Computed values

* Mo2 S1 Te3 (P3m1, trigonal), O_i^{×}, 36-atom cell: HSE06 (remark: doubtful) net spin magnetisation per cell 0.500 Bohr magnetons, largest on-site spin moment 0.077 Bohr magnetons
* Cl1 F3 K2 Pd1 (Amm2, orthorhombic), Cl_Pd^{×}, 28-atom cell: vdW-DF net spin magnetisation per cell 1 Bohr magnetons, largest on-site spin moment 0.182 Bohr magnetons